DFT results

With r²SCAN+rVV10, we obtain for a free-standing (100) slab of polar orthorhombic (Pca21) Hf0.5Zr0.5O2 with 6 cation layers (polar axis along c, alternating Hf and Zr planes, 2 NH3 adsorbed per 26 Å² surface cell on each side) (remark: not checked against measurements; the lowest empty level may be a vacuum state; sensitive to the arrangement of H; the k-mesh can miss a band edge) an EA (positive polar face) of 0.48 eV, an electron affinity E_vac − EC on the side with negative bound polarization charge of 1.20 eV and a computed VBM–CBM gap (counting any surface states) of 3.11 eV.
With r²SCAN+rVV10, we obtain for a free-standing ZrO2 slab (parent phase: tetragonal P42/nmc, orientation: (100), cation layers: 8) (both surfaces with 1 × (2 F in place of one O) per 37 Å² cell each, indexed to a 3.6 Å × 3.6 Å × 5.2 Å cell) (remark: not checked against measurements; it may have no barrier to the lower form; only metastable; the k-mesh can miss a band edge) an electron affinity (EA) based on the bulk conduction band edge, averaged over the top and bottom surfaces of 3.70 eV.
With HSE06 on r²SCAN+rVV10 geometries, we obtain for a free-standing HfO2 slab (parent phase: tetragonal P42/nmc, orientation: (110), cation layers: 6) (Miller indices referred to a 3.6 × 3.6 × 5.2 Å cell, 1 HF adsorbed per 26 Å² surface cell on each side) (remark: not checked against measurements; it may have no barrier to the lower form; sensitive to the arrangement of H; only metastable; the k-mesh can miss a band edge) an electron affinity (EA) based on the bulk conduction band edge, averaged over the top and bottom surfaces of 2.71 eV.